Simulation summary

Calculations on Li2Se2SbPS2 [Pm, No. 6] with MGGAC yield a calculated band gap of 0.00 eV.

With vdW-DF, we obtain for Pd2AuTe6 [P-31m, No. 162] (biaxially strained by +2.4% in the (0001) plane) a calculated band gap of 0.00 eV.

Calculations on Ti8Al4CN3 [P-3m1, No. 164] (under uniaxial strain of -3% in the [1-100] direction, other dimensions fixed) with PET-MAD-S 1.6 (machine-learned potential) yield an energy relative to the unstrained cell of 11.44 meV/atom and a uniaxial stress, positive in tension of -9.134 GPa.

Calculations on Mg2CoAl [P63/mmc] (on the lattice of Mg2PtAl) with PET-OMat-S (machine-learned potential) yield a bulk modulus of 54 GPa.